Calculated properties

Formula	Space group	Method	Remark	Enthalpy of mixing ΔH_mix from the P4mm end members Ba2SrZn and Ba2CaZn [meV atom⁻¹]
Ba6Ca2SrZn3	Cmm2, orthorhombic	WC	doubtful: it includes the strain energy of another functional's geometry	1.337